Computed values

With HSE06, we obtain for a Ga atom (bonded to 1 O at 1.93 Å and 3 N at 1.93 to 1.95 Å; bonded to the added O; 1.6 Å into the GaN from the interface at the N face (000-1) of GaN) at an N dangling bond (backed by three Ga) with O in place of the N (charge 0; 1.2 Å into the GaN from the interface at the N face (000-1) of GaN) in a stack of GaN(0001) with an overlayer of Al2O3 (remark: one small model of the interface; the glass has partly ordered) a ground-state IAO charge of Ga of 0.92 e.